4H-silicon carbide, Co interstitial (Co<sub>i</sub>), 4H polytype, charge +1, spin 1, about C3v symmetry, nucleus: C with 4 Si at 1.87 to 1.98 Å and 1 Co at 2.12 Å, 2.12 Å from the atom with the most spin, mean of 3 alike by HSE06 -> isotropic ¹³C hyperfine coupling a 11.2 MHz, axial ¹³C hyperfine coupling b (A∥ = a + 2b) 2.27 MHz, net spin on the atom (in its Voronoi cell) 0.009 electrons, net s spin on the atom (in its PAW sphere) 0.003 electrons, net p spin on the atom (in its PAW sphere) 0.003 electrons
diamond (carbon), divacancy (V2) (VC–VC), charge 0, spin 1, about C2 symmetry, nucleus: C with 4 C at 1.53 to 1.55 Å, 2.43 Å from the atom with the most spin, mean of 6 alike by r2SCAN on HSE06 geometries (remark: the ground state is unsure; may be spin-contaminated; in a test radical the isotropic part was over 25% off the all-electron value) -> isotropic ¹³C hyperfine coupling a 15.6 MHz, axial ¹³C hyperfine coupling b (A∥ = a + 2b) 2.19 MHz